At the DFT-r2SCAN level, La2Ni4CuSn3 [No. 115] shows a worst-axis resistivity scaling figure of merit ρ_0 × λ of 24.9 ×10⁻¹⁶ Ω m². According to DFT-r2SCAN, Nb3CrMn2 [P4/mmm] has a worst-axis resistivity scaling figure of merit ρ_0 × λ of 12.6 ×10⁻¹⁶ Ω m² and a transport spin polarization P_t of -5 %. According to DFT-r2SCAN, TiZn5 [Cmmm] has a worst-axis resistivity scaling figure of merit ρ_0 × λ of 20.6 ×10⁻¹⁶ Ω m². At the DFT-r2SCAN level, Ca3Pd3Zn [No. 63] shows a worst-axis resistivity scaling figure of merit ρ_0 × λ of 24.3 ×10⁻¹⁶ Ω m². At the DFT-r2SCAN level, CaMnNiGe2 [No. 119] shows a worst-axis resistivity scaling figure of merit ρ_0 × λ of 38.9 ×10⁻¹⁶ Ω m². At the DFT-r2SCAN level, LaNiAgGe2 [I-4m2] shows a worst-axis resistivity scaling figure of merit ρ_0 × λ of 16.9 ×10⁻¹⁶ Ω m². At the DFT-r2SCAN level, Zr4NiPd [No. 124] shows a worst-axis resistivity scaling figure of merit ρ_0 × λ of 18.8 ×10⁻¹⁶ Ω m². According to r2SCAN+rVV10, C18H12CuS12 [P-1] has a worst-axis resistivity scaling figure of merit ρ_0 × λ of 478 ×10⁻¹⁶ Ω m². According to DFT-r2SCAN, Zr4CoAl [No. 124] has a worst-axis resistivity scaling figure of merit ρ_0 × λ of 23.9 ×10⁻¹⁶ Ω m². According to DFT-r2SCAN, Sc2Nb4Si3C3 [C2/c] has a worst-axis resistivity scaling figure of merit ρ_0 × λ of 28.0 ×10⁻¹⁶ Ω m². According to DFT-r2SCAN, La2IrAu3Al4 [No. 115] has a worst-axis resistivity scaling figure of merit ρ_0 × λ of 55.8 ×10⁻¹⁶ Ω m². At the DFT-r2SCAN level, Ca2Ir3Al9 [No. 63] shows a worst-axis resistivity scaling figure of merit ρ_0 × λ of 35.1 ×10⁻¹⁶ Ω m². According to DFT-r2SCAN, V3Mo2Rh [No. 123] has a worst-axis resistivity scaling figure of merit ρ_0 × λ of 17.0 ×10⁻¹⁶ Ω m². At the DFT-r2SCAN level, Ti4MnBi2 [I4/mcm] shows a worst-axis resistivity scaling figure of merit ρ_0 × λ of 103 ×10⁻¹⁶ Ω m² and a transport spin polarization P_t of 93 %. At the DFT-r2SCAN level, MgIrSn [No. 129] shows a worst-axis resistivity scaling figure of merit ρ_0 × λ of 18.5 ×10⁻¹⁶ Ω m². According to r2SCAN+rVV10, BiSn5Se7 [Cmcm] has a worst-axis resistivity scaling figure of merit ρ_0 × λ of 60.7 ×10⁻¹⁶ Ω m². According to DFT-r2SCAN, Fe5Ni2Ir [No. 139] has a worst-axis resistivity scaling figure of merit ρ_0 × λ of 10.4 ×10⁻¹⁶ Ω m² and a transport spin polarization P_t of 65 %. At the DFT-r2SCAN level, Li2As [No. 190] shows a worst-axis resistivity scaling figure of merit ρ_0 × λ of 388 ×10⁻¹⁶ Ω m². According to DFT-r2SCAN, La3MgFe8 [No. 160] has a worst-axis resistivity scaling figure of merit ρ_0 × λ of 34.6 ×10⁻¹⁶ Ω m² and a transport spin polarization P_t of 27 %. According to DFT-r2SCAN, Ce3Pb3Sn4 [No. 65] has a worst-axis resistivity scaling figure of merit ρ_0 × λ of 33.5 ×10⁻¹⁶ Ω m² and a transport spin polarization P_t of 1 %. At the DFT-r2SCAN level, Zr6OS [R-3] shows a worst-axis resistivity scaling figure of merit ρ_0 × λ of 35.9 ×10⁻¹⁶ Ω m². At the DFT-r2SCAN level, RhPd3Pt4 [No. 71] shows a worst-axis resistivity scaling figure of merit ρ_0 × λ of 7.61 ×10⁻¹⁶ Ω m². According to DFT-r2SCAN, Nb3V8W [P3m1] has a worst-axis resistivity scaling figure of merit ρ_0 × λ of 32.3 ×10⁻¹⁶ Ω m². According to DFT-r2SCAN, CaGa5 [Immm] has a worst-axis resistivity scaling figure of merit ρ_0 × λ of 19.5 ×10⁻¹⁶ Ω m².